We ran rev-vdW-DF2 on a heterostructure of monolayer HfS2 on polar monolayer CuInP2Se6 (√3×√3 matched to 1×1, rotated by 30°, polar layer strained for commensurability, going from polar dipole away from HfS2 to polar dipole toward it) (remark: not checked against measurements; rough, as the gap is nearly or fully closed; sensitive to the choice of valence shells) and found that its change in energy is -0.41 meV/Å².